aminated monoclinic HfO2(001), with 3.8 bridging NH2 and 3.8 bridging OH per nm², Hf atom (in Cl3Hf; bonded to 3 Cl, and to N and 2 O of the surface) of the adsorbed product of the step N-H* + HfCl4 → N-HfCl3* + HCl, coverage 0.95 per nm²; HSE06 ΔSCF on r2SCAN+rVV10 geometries (remark: its lab check passed, but had no case like this; the surface is metastable, as it has a lower form; its calibration, in a metal, may not carry over; the product may have lower forms; less sure for a transition metal in a compound); BE(Hf 4f7/2) relative to E_vac of the surface prior to adsorption (single-line experimental calibration): 20.95 eV